Calculated properties

With HSE06 on r2SCAN geometries, we obtain for an In atom (neighbours O at 2.07, 2.09, 2.16, 2.17 and 2.21 Å; nearest metal Ga at 3.00 Å; 5.84 Å from the defect) at an O vacancy holding one H (charge 0; as H on metal; the missing O was bonded to 1 In, 1 Ga and 1 Zn; nearest metals Ga at 1.7 Å, Zn at 2.2 Å, In at 2.6 Å, Zn at 3.1 Å and Zn at 3.5 Å) in low-density a-InGaZnO₄ model with ρ = 5.53 g·cm⁻³ (remark: not checked against measurements; a learned potential made the glass; this method's Ga and In couplings were 30 to 70% too small in two measured radicals; the isotropic part lacks core polarization; this form is never the stable one in HSE06) an A_iso(¹¹⁵In) of 172 MHz, a smallest-magnitude eigenvalue of the In-115 hyperfine matrix of 168 MHz, a ¹¹⁵In A-tensor principal value (middle by absolute value) of 168 MHz and a ¹¹⁵In hyperfine interaction along the principal axis of strongest coupling of 181 MHz.